* mono-F-terminated Si(111), one F per top-layer Si, etch step ClF3(g) → ClF (near the surface, with no covalent bond to it) + 2 F (together on the site's own Si), with the surface's Si-Si (the named bond) parted (the first reaction of ClF3 near the Si-Si back bond of (*Si)3SiF), surface unit cell of 1.15 nm²: RPBE//r2SCAN+rVV10 (remark: not checked against measurements) adsorption energy before reaction (negative if bound) 0.44 eV, reaction energy referenced to the separated reactants -3.20 eV
* (101) surface of α-cristobalite SiO2 with a single-silanol density of 4.9 nm⁻², etch step (*O)3Si(NH2) + HF(g) → (*O)2SiF(NH2) + *OH (HF breaking the Si-O back bond), 1.63 nm² supercell: HSE06-D3(BJ)//r2SCAN+rVV10 (remark: not checked against measurements) reactant adsorption energy (negative if bound) -0.81 eV, ΔE_rxn from isolated reactants to product 0.30 eV, reaction energy ΔE at the best site identified (product minus isolated reactants) -0.32 eV
* Si0.5Ge0.5(100)-2×1 capped with one H per dimer atom, etch step (*Ge)2(*GeH)SiH + HF(g) → (*Ge)2SiHF + *GeH2 (HF breaking the Si-Ge dimer bond), Si site with initial d(Si–H) = 1.49 Å and d(Si–Ge) = 2.38, 2.39, 2.44 Å, 1.22 nm² supercell: ωB97M-V//r2SCAN+rVV10 (remark: not checked against measurements; one random arrangement of the alloy) adsorption energy before reaction (negative if bound) -0.21 eV, reaction energy referenced to the separated reactants -1.19 eV